Simulation summary

rev-vdW-DF2 run on HI_ad on the IrAl(110) facet terminated by both Al and Ir and already bearing I adatoms at an areal density of 4.9 nm⁻², slab cell with a surface area of 1.02 nm² finished: shortest bond from adsorbate I to surface Ir = 2.75 Å, I-H bond length within the adsorbate = 1.72 Å